Computed values

We ran r²SCAN+rVV10 on an O atom (in C4H12O4Ti; bonded to C and Ti, and to Si of the surface) of reacted Ti(OMe)4 (turned into C4H13O5Ti (with OH from the slab, on Si)) on Si(100)-(2×1) with every dimer capped by one OH and one H, the OH groups aligned on one side of the row (surface coverage 0.85 nm⁻²) (remark: the surface is metastable, as it has a lower form; other products may be lower) and found that its O-C bond distance is 1.44 Å, its O-Ti bond distance is 2.16 Å, its length of the O-Si bond to the substrate is 1.71 Å and its vertical offset Δz from the highest non-H atom of the pre-adsorption surface is 0.0 Å. We ran TASK on a normal As–As bond plus one extra O atom near the interface of Al₂O₃ with As-terminated In₀.₅Ga₀.₅As(001) (1.2 Å beneath the top (001) surface of In₀.₅Ga₀.₅As, As-terminated, in contact with Al₂O₃, interface 1) (remark: one site in one model; the passivant doesn't stay bonded at the defect; the defect moves or rebonds away from this site; includes a wider rearrangement of the stack; the same calculation in HSE06 missed its lab check) and found that its energy of the 0/-2 transition level relative to the valence-band edge of In₀.₅Ga₀.₅As is 0.00 eV. When an Y-on-Hf substitution (YHf) in hafnium oxide in Pca2₁, orthorhombic (charge 0, spin 1/2, about C1 symmetry, nucleus: O with 2 Hf at 2.02 to 2.13 Å and 1 Y at 2.43 Å, 2.34 Å from the atom with the most spin) is calculated with HSE06 (remark: a lower, rearranged state exists; the defect's images may have set the spin's place; the electron may be partly the host's own), the a_iso(¹⁷O) is -41.9 MHz, the anisotropic ¹⁷O hyperfine coupling constant b (A∥ = a + 2b) is -59.1 MHz, the electric quadrupole interaction constant eQV_zz/h of O-17 is -6.08 MHz, the quadrupolar asymmetry parameter ηQ is 0.49, the N↑ − N↓ in the atom's Voronoi cell is 0.367 electrons and the atomic s spin population ρs (PAW sphere) is 0.008 electrons. We ran HSE06 on r²SCAN geometries on an O atom (bonded to 2 In and 2 Ga at 1.96 to 2.26 Å) in indium gallium oxide (amorphous, 1 In per 2 Ga) (quenched structure 3, no defects) (remark: such values missed their lab check; a learned potential made the glass) and found that its oxygen-17 quadrupolar coupling C_Q is 4.14 MHz.